Simulation summary

## PdCs2IClBr2 (Pm)
DFT-PBEsol results
calculated VBM–CBM gap: 1.29 eV

## CuAsS4 (C2/m)
MGGAC results
average DOS within approximately ±0.2 eV of the Fermi level: 0.175 states/eV per atom

## CaZn2O3 (P3m1)
GLLB-SC results
average electron effective mass: 0.33 m_e

## AlGa7N4P4 (P3m1)
PET-OMat-S (machine-learned potential) results
mean atomic volume: 16.1 Å^3/atom